Simulation summary

LaHO2 (P21/m), -1.5% biaxial strain in the (001) plane by DFT-PBEsol -> hole effective mass mh* harmonically averaged over directions 2.994 mₑ, strain energy per atom 3.111 meV/atom, average in-plane stress (tensile positive) -2.362 GPa
NaYGe2O6 (P4/mmm) by DFT-PBEsol -> hole effective mass mh* harmonically averaged over directions 1.802 mₑ